Computed values

PET-OMAD-S (machine-learned potential) gives Ba3Si5 (P-62m, no. 189) a polycrystalline shear modulus in the Voigt-Reuss-Hill approximation of 29.84 GPa, a Young's modulus (Voigt–Reuss–Hill average) of 72.32 GPa, a stiffness matrix element C11 of 83.73 GPa, a stiffness matrix element C12 of 19.24 GPa, a stiffness matrix element C13 of 26.28 GPa and a stiffness matrix element C33 of 66.14 GPa.

MACE-MPA-0 (machine-learned potential) gives AgPd2S3 (P-3m1, no. 164) a polycrystalline shear modulus in the Voigt-Reuss-Hill approximation of 7.44 GPa, a Young's modulus (Voigt–Reuss–Hill average) of 21.33 GPa, a stiffness matrix element C11 of 86.12 GPa, a stiffness matrix element C12 of 42.51 GPa, a stiffness matrix element C13 of 41.05 GPa and a stiffness matrix element C33 of 70.12 GPa.

DFT (PBEsol) predicts that InAsO4 (I41/a, no. 88) has a polycrystalline shear modulus in the Voigt-Reuss-Hill approximation of 50.68 GPa, a Young's modulus (Voigt–Reuss–Hill average) of 137.1 GPa, a stiffness matrix element C11 of 294.9 GPa, a stiffness matrix element C12 of 142.0 GPa and a stiffness matrix element C13 of 110.8 GPa.

MACE-MPA-0 (machine-learned potential) gives GaYCO (R-3m, no. 166) a polycrystalline shear modulus in the Voigt-Reuss-Hill approximation of 68.00 GPa, a Young's modulus (Voigt–Reuss–Hill average) of 174.4 GPa, a stiffness matrix element C11 of 220.6 GPa, a stiffness matrix element C12 of 70.52 GPa, a stiffness matrix element C13 of 95.21 GPa and a stiffness matrix element C33 of 242.6 GPa.

CHGNet 0.3.0+D3(BJ) (machine-learned potential) predicts that WSnBaO6 (P312, no. 149) has a polycrystalline shear modulus in the Voigt-Reuss-Hill approximation of 25.13 GPa, a Young's modulus (Voigt–Reuss–Hill average) of 67.58 GPa, a stiffness matrix element C11 of 142.1 GPa, a stiffness matrix element C12 of 79.11 GPa, a stiffness matrix element C13 of 51.94 GPa and a stiffness matrix element C33 of 68.51 GPa.

PET-OMAD-S (machine-learned potential) gives Al2CaC2 (P-3m1, no. 164) a polycrystalline shear modulus in the Voigt-Reuss-Hill approximation of 105.9 GPa, a Young's modulus (Voigt–Reuss–Hill average) of 247.5 GPa, a stiffness matrix element C11 of 283.0 GPa, a stiffness matrix element C12 of 65.60 GPa, a stiffness matrix element C13 of 48.41 GPa and a stiffness matrix element C33 of 236.9 GPa.

PET-MAD-S 1.6+D3(BJ) (machine-learned potential) gives Sc2CF2 (R-3m, no. 166) a polycrystalline shear modulus in the Voigt-Reuss-Hill approximation of 38.30 GPa, a Young's modulus (Voigt–Reuss–Hill average) of 96.59 GPa, a stiffness matrix element C11 of 248.3 GPa, a stiffness matrix element C12 of 49.97 GPa, a stiffness matrix element C13 of 18.54 GPa and a stiffness matrix element C33 of 65.23 GPa.

r2SCAN+rVV10 gives SnZnS2 (Pmc21, no. 26) a polycrystalline shear modulus in the Voigt-Reuss-Hill approximation of 12.62 GPa, a Young's modulus (Voigt–Reuss–Hill average) of 31.39 GPa, a maximum phonon frequency at Γ (simulation cell) of 358.4 cm^-1 and a Voigt-Reuss-Hill Poisson ratio ν_VRH of 0.243.

PET-OMAD-S (machine-learned potential) predicts that HgCu2GeTeSSe2 (P1, no. 1) has a polycrystalline shear modulus in the Voigt-Reuss-Hill approximation of 21.39 GPa, a Young's modulus (Voigt–Reuss–Hill average) of 57.45 GPa, a Voigt-Reuss-Hill Poisson ratio ν_VRH of 0.343, an isotropic aggregate V_P of 3.722 km/s, a polycrystalline transverse sound velocity of 1.821 km/s and an elastic-constant Debye temperature T_D of 213.8 K.

MACE-MPA-0 (machine-learned potential) predicts that ordered Hf0.25Zr0.75VN (I4mm, no. 107) has a polycrystalline shear modulus in the Voigt-Reuss-Hill approximation of 126.0 GPa, a Young's modulus (Voigt–Reuss–Hill average) of 321.0 GPa, a stiffness matrix element C11 of 439.7 GPa, a stiffness matrix element C12 of 136.3 GPa, a stiffness matrix element C13 of 135.9 GPa and a stiffness matrix element C33 of 427.6 GPa.

PET-OMat-S (machine-learned potential) gives ordered LaSn0.5Si1.5Sb (Fmmm, no. 69) a polycrystalline shear modulus in the Voigt-Reuss-Hill approximation of 26.63 GPa, a Young's modulus (Voigt–Reuss–Hill average) of 69.87 GPa, a maximum phonon frequency at Γ (simulation cell) of 195.2 cm^-1, a Voigt-Reuss-Hill Poisson ratio ν_VRH of 0.312, an isotropic aggregate V_P of 3.954 km/s and a polycrystalline transverse sound velocity of 2.067 km/s.

PET-OMat-S (machine-learned potential) gives Al2CuAsTe2 (I-4m2, no. 119) a polycrystalline shear modulus in the Voigt-Reuss-Hill approximation of 28.00 GPa, a Young's modulus (Voigt–Reuss–Hill average) of 72.05 GPa, a stiffness matrix element C11 of 100.6 GPa, a stiffness matrix element C12 of 25.84 GPa, a stiffness matrix element C13 of 43.33 GPa and a stiffness matrix element C33 of 80.41 GPa.

PET-OMAD-S (machine-learned potential) predicts that Cu3NaSSe (P3m1, no. 156) has a polycrystalline shear modulus in the Voigt-Reuss-Hill approximation of 10.67 GPa, a Young's modulus (Voigt–Reuss–Hill average) of 27.20 GPa, a stiffness matrix element C11 of 48.20 GPa, a stiffness matrix element C12 of 22.97 GPa, a stiffness matrix element C13 of 13.66 GPa and a stiffness matrix element C33 of 16.79 GPa.

DFT (PBEsol) gives ordered Cd0.5Hg0.25Zn0.25Se (Amm2, no. 38) a polycrystalline shear modulus in the Voigt-Reuss-Hill approximation of 16.96 GPa, a Young's modulus (Voigt–Reuss–Hill average) of 46.05 GPa, a Voigt-Reuss-Hill Poisson ratio ν_VRH of 0.358, an isotropic aggregate V_P of 3.498 km/s, a polycrystalline transverse sound velocity of 1.646 km/s and an elastic-constant Debye temperature T_D of 184.4 K.

PET-OMAD-S (machine-learned potential) predicts that SrYGa (I4/mmm) has a polycrystalline shear modulus in the Voigt-Reuss-Hill approximation of 17.24 GPa, a Young's modulus (Voigt–Reuss–Hill average) of 44.09 GPa, a stiffness matrix element C11 of 59.63 GPa, a stiffness matrix element C12 of 11.72 GPa, a stiffness matrix element C13 of 24.49 GPa and a stiffness matrix element C33 of 59.72 GPa.

PET-OMat-S (machine-learned potential) gives HgFe2Y3 (P4/mmm, no. 123) (remark: not the ground state) a polycrystalline shear modulus in the Voigt-Reuss-Hill approximation of 24.79 GPa, a Young's modulus (Voigt–Reuss–Hill average) of 63.95 GPa, a stiffness matrix element C11 of 91.98 GPa, a stiffness matrix element C12 of 24.38 GPa, a stiffness matrix element C13 of 29.04 GPa and a stiffness matrix element C33 of 110.4 GPa.

Stillinger-Weber (force field) gives ordered Hg0.8Cd0.2Se0.2Te0.8 (R3m, no. 160) a polycrystalline shear modulus in the Voigt-Reuss-Hill approximation of 16.14 GPa, a Young's modulus (Voigt–Reuss–Hill average) of 43.14 GPa, a stiffness matrix element C11 of 67.89 GPa, a stiffness matrix element C12 of 33.54 GPa, a stiffness matrix element C13 of 30.84 GPa and a stiffness matrix element C33 of 69.66 GPa.

MACE-MPA-0 (machine-learned potential) predicts that Ba2SrCu6Ga3 (C2/m) has a polycrystalline shear modulus in the Voigt-Reuss-Hill approximation of 22.31 GPa, a Young's modulus (Voigt–Reuss–Hill average) of 57.44 GPa, a maximum phonon frequency at Γ (simulation cell) of 197.3 cm^-1, a mixing enthalpy with respect to R-3m BaCu2Ga and R-3m SrCu2Ga of 2.312 meV per atom, a Voigt-Reuss-Hill Poisson ratio ν_VRH of 0.287 and an isotropic aggregate V_P of 3.588 km/s.

SevenNet-0 (machine-learned potential) predicts that Zr4InB2Se (P-6m2) has a polycrystalline shear modulus in the Voigt-Reuss-Hill approximation of 45.32 GPa, a Young's modulus (Voigt–Reuss–Hill average) of 119.9 GPa, a stiffness matrix element C11 of 164.1 GPa, a stiffness matrix element C12 of 79.33 GPa, a stiffness matrix element C13 of 85.48 GPa and a stiffness matrix element C33 of 191.7 GPa.

GFN1-xTB (tight binding) predicts that AlGa2BAs4 (R3m, no. 160) has a polycrystalline shear modulus in the Voigt-Reuss-Hill approximation of 31.82 GPa, a Young's modulus (Voigt–Reuss–Hill average) of 83.69 GPa, a stiffness matrix element C11 of 117.0 GPa, a stiffness matrix element C12 of 57.80 GPa, a stiffness matrix element C13 of 44.83 GPa and a stiffness matrix element C33 of 151.0 GPa.

DFT (PBEsol) predicts that W2SrBa2O9 (R-3m, no. 166) has a polycrystalline shear modulus in the Voigt-Reuss-Hill approximation of 61.97 GPa, a Young's modulus (Voigt–Reuss–Hill average) of 157.4 GPa, a stiffness matrix element C11 of 224.1 GPa, a stiffness matrix element C12 of 78.29 GPa, a stiffness matrix element C13 of 66.75 GPa and a stiffness matrix element C33 of 166.2 GPa.

DFT (PBEsol) gives FeSi-type AlPd a polycrystalline shear modulus in the Voigt-Reuss-Hill approximation of 74.29 GPa, a Young's modulus (Voigt–Reuss–Hill average) of 194.1 GPa, a stiffness matrix element C11 of 270.3 GPa, a stiffness matrix element C12 of 115.5 GPa, a stiffness matrix element C44 of 72.28 GPa and a Voigt-Reuss-Hill Poisson ratio ν_VRH of 0.306.

SevenNet-l3i5 (machine-learned potential) predicts that Ga3Al2N2As3 (R3m) has a polycrystalline shear modulus in the Voigt-Reuss-Hill approximation of 24.90 GPa, a Young's modulus (Voigt–Reuss–Hill average) of 67.67 GPa, a stiffness matrix element C11 of 115.3 GPa, a stiffness matrix element C12 of 70.57 GPa, a stiffness matrix element C13 of 49.59 GPa and a stiffness matrix element C33 of 149.7 GPa.

SevenNet-l3i5 (machine-learned potential) gives GdTeCl (P4/nmm, no. 129) a polycrystalline shear modulus in the Voigt-Reuss-Hill approximation of 21.38 GPa, a Young's modulus (Voigt–Reuss–Hill average) of 57.29 GPa, a stiffness matrix element C11 of 78.53 GPa, a stiffness matrix element C12 of 52.35 GPa, a stiffness matrix element C13 of 42.84 GPa and a stiffness matrix element C33 of 103.8 GPa.

PET-MAD-S 1.6 (machine-learned potential) predicts that Ga5N2PSbAs (Cm, no. 8) has a polycrystalline shear modulus in the Voigt-Reuss-Hill approximation of 49.44 GPa, a Young's modulus (Voigt–Reuss–Hill average) of 124.4 GPa, a Voigt-Reuss-Hill Poisson ratio ν_VRH of 0.258, an isotropic aggregate V_P of 5.212 km/s, a polycrystalline transverse sound velocity of 2.975 km/s and an elastic-constant Debye temperature T_D of 375.9 K.

PBEsol+D3 gives CuCNTe (P63mc) a polycrystalline shear modulus in the Voigt-Reuss-Hill approximation of 10.96 GPa, a Young's modulus (Voigt–Reuss–Hill average) of 30.46 GPa, a stiffness matrix element C11 of 50.76 GPa, a stiffness matrix element C12 of 36.29 GPa and a stiffness matrix element C13 of 29.79 GPa.

PET-MAD-S 1.6 (machine-learned potential) predicts that Sn4RuIr3La2Ca2 (Fmm2, no. 42) has a polycrystalline shear modulus in the Voigt-Reuss-Hill approximation of 32.32 GPa, a Young's modulus (Voigt–Reuss–Hill average) of 82.55 GPa, a maximum phonon frequency at Γ (simulation cell) of 199.0 cm^-1, a mixing enthalpy with respect to P4mm CaLaRu2Sn2 and P4mm CaLaIr2Sn2 of -9.822 meV per atom, a Voigt-Reuss-Hill Poisson ratio ν_VRH of 0.277 and an isotropic aggregate V_P of 3.479 km/s.

r2SCAN meta-GGA gives K2C4N4IBr (C2/m) a polycrystalline shear modulus in the Voigt-Reuss-Hill approximation of 3.87 GPa, a Young's modulus (Voigt–Reuss–Hill average) of 10.51 GPa, a maximum phonon frequency at Γ (simulation cell) of 2183 cm^-1, a Voigt-Reuss-Hill Poisson ratio ν_VRH of 0.357, an isotropic aggregate V_P of 2.814 km/s and a polycrystalline transverse sound velocity of 1.328 km/s.

SevenNet-l3i5 (machine-learned potential) gives Sc2GaAlN4 (P3m1) a polycrystalline shear modulus in the Voigt-Reuss-Hill approximation of 59.12 GPa, a Young's modulus (Voigt–Reuss–Hill average) of 157.8 GPa, a stiffness matrix element C11 of 261.7 GPa, a stiffness matrix element C12 of 117.8 GPa, a stiffness matrix element C13 of 115.7 GPa and a stiffness matrix element C33 of 219.4 GPa.

PET-OMat-S (machine-learned potential) predicts that Pt3CoSi8 (Pm-3m, no. 221) has a polycrystalline shear modulus in the Voigt-Reuss-Hill approximation of 26.94 GPa, a Young's modulus (Voigt–Reuss–Hill average) of 76.41 GPa, a maximum phonon frequency at Γ (simulation cell) of 398.1 cm^-1, a mixing enthalpy with respect to Fm-3m CoSi2 and Fm-3m PtSi2 of -19.87 meV per atom, a Voigt-Reuss-Hill Poisson ratio ν_VRH of 0.418 and an isotropic aggregate V_P of 4.945 km/s.

PET-OMAD-S (machine-learned potential) gives ordered La3PSe1.5S0.5 (C2, no. 5) a polycrystalline shear modulus in the Voigt-Reuss-Hill approximation of 24.71 GPa, a Young's modulus (Voigt–Reuss–Hill average) of 66.71 GPa, a maximum phonon frequency at Γ (simulation cell) of 251.1 cm^-1, a mixing enthalpy with respect to Immm La3PSe2 and Immm La3PS2 of 0.201 meV per atom, a Voigt-Reuss-Hill Poisson ratio ν_VRH of 0.350 and an isotropic aggregate V_P of 4.214 km/s.

PET-OMAD-S (machine-learned potential) predicts that SnY2S (R-3m, no. 166) has a polycrystalline shear modulus in the Voigt-Reuss-Hill approximation of 27.84 GPa, a Young's modulus (Voigt–Reuss–Hill average) of 74.39 GPa, a stiffness matrix element C11 of 104.0 GPa, a stiffness matrix element C12 of 44.80 GPa, a stiffness matrix element C13 of 69.61 GPa and a stiffness matrix element C33 of 120.0 GPa.